- SiGe (space group No. 156), +0.75% (0001) biaxial strain: Tersoff (force field) frequency of the lowest Γ-point optical mode (negative values denote imaginary frequencies) 99.33 cm⁻¹
- Ga4PN3 (space group No. 215), at p = 15 GPa: PBE+D3(BJ) frequency of the lowest Γ-point optical mode (negative values denote imaginary frequencies) 176.3 cm⁻¹